Computed values

[DFT-r2SCAN] tetragonal MoNiCuAl (P4mm), -2% biaxial strain in the (100) plane: DOS within ~0.2 eV of EF = 0.485 states/eV per atom, mean Fermi speed = 4.775 10⁵ m/s
[WC] CrMo3 (Fm-3m), at 5 GPa: DOS within ~0.2 eV of EF = 0.607 states/eV per atom
[DFT (LDA)] tetragonal Ti4AgAl5 (P4/mmm): DOS within ~0.2 eV of EF = 0.763 states/eV per atom
[DFT (LDA)] tetragonal Ni6Zn2N (P4/mmm): DOS within ~0.2 eV of EF = 0.735 states/eV per atom
[mBEEF] orthorhombic Zr4Ti2BSb2 (Amm2): DOS within ~0.2 eV of EF = 0.373 states/eV per atom
[DFT-HSE06] orthorhombic FeMnPtAu5 (Pmm2): DOS within ~0.2 eV of EF = 0.290 states/eV per atom, near-EF spin polarization = -12.48 %, maximum spin magnetic moment on a single atom = 4.488 μ_B
[DFT-PBEsol] tetragonal Y3CoZn2 (P4/mmm), at 2 GPa (remark: doubtful: the average over energy may be far from the value at the Fermi level itself, and can even change the other way): DOS within ~0.2 eV of EF = 0.778 states/eV per atom
[DFT-PBEsol] CsCl-type SnTe, at 8 GPa: DOS within ~0.2 eV of EF = 0.599 states/eV per atom, mean Fermi speed = 10.18 10⁵ m/s
[DFT-PBEsol] Ce2AgAuSn2 (P3m1), on the lattice of Ce2AgAuGe2: DOS within ~0.2 eV of EF = 2.621 states/eV per atom, near-EF spin polarization = 82.54 %, maximum spin magnetic moment on a single atom = 0.734 μ_B
[DFT-r2SCAN] rhombohedral TiV2C2 (R-3m): DOS within ~0.2 eV of EF = 0.329 states/eV per atom
[DFT-PBEsol] rhombohedral V3Mn4Ga (R-3m): DOS within ~0.2 eV of EF = 0.559 states/eV per atom, near-EF spin polarization = -67.80 %, maximum spin magnetic moment on a single atom = 0.982 μ_B
[optB88-vdW] orthorhombic NTe (Cmcm): DOS within ~0.2 eV of EF = 0.231 states/eV per atom, mean Fermi speed = 7.655 10⁵ m/s
[LAK] tetragonal ScPt5Sb (P4/mmm): DOS within ~0.2 eV of EF = 0.161 states/eV per atom
[DFT-PBEsol] orthorhombic ZrMoW (Imma): DOS within ~0.2 eV of EF = 0.494 states/eV per atom
[r²SCAN+SOC] hexagonal Zr6PdSe2 (P-62m): DOS within ~0.2 eV of EF = 0.513 states/eV per atom
[DFT (LDA)] hexagonal ZrRuSi (P-62m): DOS within ~0.2 eV of EF = 0.474 states/eV per atom
[WC] HfFeAs (P-62m), on the lattice of NbFeAs: DOS within ~0.2 eV of EF = 0.693 states/eV per atom
[DFT (LDA)] cubic ZnCu3S4 (P-43m): DOS within ~0.2 eV of EF = 0.607 states/eV per atom
[r²SCAN+SOC] orthorhombic Ta5Nb4 (Fmmm), -2.25% uniaxial strain along [010]: DOS within ~0.2 eV of EF = 1.316 states/eV per atom
[DFT-HSE06] monoclinic Co2NiCu (P21/m), +3% uniaxial strain along [100] (remark: doubtful: the run may have ended in a false, metastable or unconverged electronic or spin state): DOS within ~0.2 eV of EF = 0.328 states/eV per atom, near-EF spin polarization = -41.22 %, maximum spin magnetic moment on a single atom = 2.206 μ_B
[HSE12s] TiPt2Al (Fm-3m): DOS within ~0.2 eV of EF = 0.586 states/eV per atom, mean Fermi speed = 5.366 10⁵ m/s
[DFT-HSE06] L12 Pt3Ag (Pm-3m) (remark: doubtful): DOS within ~0.2 eV of EF = 0.545 states/eV per atom
[DFT-PBEsol] rhombohedral Nb2V3Mo (R-3m), -3% biaxial strain in the (0001) plane (remark: doubtful: the average over energy may be far from the value at the Fermi level itself, and can even change the other way): DOS within ~0.2 eV of EF = 0.726 states/eV per atom
[DFT-r2SCAN] monoclinic MnRh2Se4 (C2/m), on the lattice of CoRh2Se4: DOS within ~0.2 eV of EF = 0.126 states/eV per atom, near-EF spin polarization = -1.23 %, maximum spin magnetic moment on a single atom = 4.176 μ_B